Q: What does DFT-PBEsol give for the Ag/P/2-layer ZnS/Si(110) stack?
A: The common logarithm of the midgap density of states (DOS) is 13.57 per eV and cm² and the work of separation per unit area is 1.10 J/m2.